DFT results

wurtzite AlN, complex formed by a substitutional gallium impurity at the aluminum site and a substitutional hafnium impurity at the aluminum site, charge 0, spin 1/2, about C1 symmetry, nucleus: N with 4 Al at 1.87 to 1.90 Å, 3.56 Å from the atom with the most spin by DD-PBE0 on HSE06 geometries -> ¹⁴N isotropic hyperfine coupling constant 25.7 MHz, axial part b of the ¹⁴N hyperfine interaction (A∥ = a_iso + 2b) 1.79 MHz, spin density integrated over the atom's Voronoi cell 0.050 electrons
alpha-GaN, complex formed by a substitutional beryllium impurity at the gallium site and a substitutional indium impurity at the gallium site, charge 0, spin 1/2, about C1 symmetry, nucleus: N with 3 Ga at 1.94 Å, with the most spin by r2SCAN on HSE06 geometries (remark: in a test radical the isotropic part was over 25% off the all-electron value) -> ¹⁴N isotropic hyperfine coupling constant 51.6 MHz, axial part b of the ¹⁴N hyperfine interaction (A∥ = a_iso + 2b) 34.3 MHz
cubic BN, substitutional zinc impurity at the boron site, charge +1, spin 1, about C3v symmetry, nucleus: N with 3 B at 1.52 to 1.54 Å and 1 Zn at 1.83 Å, with the most spin, mean of 3 alike by PBEsol on HSE06 geometries -> ¹⁴N isotropic hyperfine coupling constant 2.51 MHz, axial part b of the ¹⁴N hyperfine interaction (A∥ = a_iso + 2b) 4.94 MHz, quadrupolar coupling constant CQ for nitrogen-14 0.20 MHz, spin density integrated over the atom's Voronoi cell 0.195 electrons
Si2N2O (Cmc21), Bi on Si's site, charge 0, spin 1/2, about C1 symmetry, nucleus: N with 2 Si at 1.70 to 1.71 Å and 1 Bi at 2.10 Å, 3.35 Å from the atom with the most spin by HSE -> ¹⁴N isotropic hyperfine coupling constant 19.6 MHz, axial part b of the ¹⁴N hyperfine interaction (A∥ = a_iso + 2b) 4.89 MHz, quadrupolar coupling constant CQ for nitrogen-14 -2.54 MHz, ηQ 0.62, spin density integrated over the atom's Voronoi cell 0.086 electrons, PAW-sphere s spin population of the atom 0.008 electrons
beta-Si3N4, interstitial iridium, charge +2, spin 1/2, about Ci symmetry, nucleus: N with 3 Si at 1.78 to 1.80 Å and 1 Ir at 2.26 Å, 2.26 Å from the atom with the most spin, mean of 2 alike by HSE -> ¹⁴N isotropic hyperfine coupling constant 1.72 MHz, axial part b of the ¹⁴N hyperfine interaction (A∥ = a_iso + 2b) 0.32 MHz, quadrupolar coupling constant CQ for nitrogen-14 0.81 MHz, ηQ 0.79, spin density integrated over the atom's Voronoi cell 0.001 electrons
cubic Y2O3, complex formed by a substitutional nitrogen impurity at the oxygen site and interstitial hydrogen, charge +1, spin 1/2, about C1 symmetry, nucleus: N with 1 H at 1.04 Å and 4 Y at 2.40 to 2.60 Å, part of the defect and with the most spin by r2SCAN on HSE06 geometries (remark: this charge is never the stable one; in a test radical the isotropic part was over 25% off the all-electron value) -> ¹⁴N isotropic hyperfine coupling constant 40.7 MHz, axial part b of the ¹⁴N hyperfine interaction (A∥ = a_iso + 2b) 35.3 MHz